DFT results

## copper dialuminide (space group I4/mcm, #140), C_i-O_i defect pair, θ phase, 96-atom host supercell
DFT-r2SCAN results
remark: not checked against measurements
maximum binding energy among the configurations examined (attraction positive): 0.120 eV

## free-standing defect-free H-phase WSe2 monolayer with one Li adatom, at 4% biaxial tensile strain
HSE06+rVV10 on r2SCAN+rVV10 geometries results
remark: the same calculation in r2SCAN+rVV10 missed its lab check
binding energy at the most stable site, relative to the free atom (positive = bound): 1.85 eV
transition-state energy relative to the isolated atom, for passage through the sheet: 0.40 eV

## single platinum atom on free-standing graphene with a divacancy whose 4 rim atoms alternate N, O, N, ...
RPBE on r2SCAN+rVV10 geometries results
remark: the same calculation in r2SCAN+rVV10 missed its lab check
binding energy at the most stable site, relative to the free atom (positive = bound): 1.60 eV
transition-state energy relative to the isolated atom, for passage through the sheet: -1.03 eV
ΔE at the most stable site, relative to an adatom on the defect-free sheet: -0.51 eV
energy of the penetration transition state referenced to the adatom on the pristine sheet: 0.06 eV

## Al (space group Fm-3m), Ti-H pair (Ti on Al's site and interstitial H), 108-site supercell, 4.32 Å apart, sharing 1 host neighbour, H beside 4 Al
DFT-r2SCAN results
remark: not checked against measurements; may not be converged with the k-mesh
E_bind (> 0 attractive, < 0 repulsive): -0.017 eV

## one Ti atom on free-standing graphene with a six-atom hole (one ring) whose 6 rim atoms each carry one H
HSE06+rVV10 on r2SCAN+rVV10 geometries results
remark: the same calculation in r2SCAN+rVV10 missed its lab check; a site away from the opening is lower
binding energy at the most stable site, relative to the free atom (positive = bound): 1.62 eV
ΔE at the most stable site, relative to an adatom on the defect-free sheet: -0.28 eV

## Ag adatom on free-standing 1H-WS2 monolayer with a WS_6 vacancy, one W removed with all six nearest S
r2SCAN+rVV10 results
remark: this method missed its lab check; the empty opening is metastable
binding energy at the most stable site, relative to the free atom (positive = bound): 4.95 eV
lowest-energy-site energy with respect to bulk silver: -1.78 eV
ΔE at the most stable site, relative to an adatom on the defect-free sheet: -4.24 eV

## one Pt atom on a free-standing trigonal-prismatic (1H) MoS2 monolayer missing one S atom from its upper face
rev-vdW-DF2 on r2SCAN+rVV10 geometries results
remark: the same calculation in r2SCAN+rVV10 missed its lab check
binding energy at the most stable site, relative to the free atom (positive = bound): 5.68 eV
transition-state energy relative to the isolated atom, for passage through the sheet: 0.08 eV
ΔE at the most stable site, relative to an adatom on the defect-free sheet: -2.60 eV
energy of the penetration transition state referenced to the adatom on the pristine sheet: 3.16 eV

## isolated Sn atom on defective free-standing ML 1T-ZrS2 (one V_S, upper S sublayer)
HSE06+rVV10 on r2SCAN+rVV10 geometries results
remark: the same calculation in r2SCAN+rVV10 missed its lab check
binding energy at the most stable site, relative to the free atom (positive = bound): 3.09 eV
transition-state energy relative to the isolated atom, for passage through the sheet: 0.19 eV
ΔE at the most stable site, relative to an adatom on the defect-free sheet: -0.76 eV
energy of the penetration transition state referenced to the adatom on the pristine sheet: 2.52 eV